At the r2SCAN+rVV10 level, an isolated slab with 6 metal-atom layers built from bulk P42/nmc HfO2 in the (101) orientation (indexed on a 3.6 × 3.6 × 5.2 Å cell, bare, doped with 1 N for O and 1 F for O per 45 Å² cell, dopants in the middle layers) (remark: not checked against measurements; the doped film is only metastable) shows a solution energy (taking up HF and NH3 and giving off H2O) of 2.043 eV per N and an absolute difference in vacuum-level step between the doped and undoped films of 0.10 eV.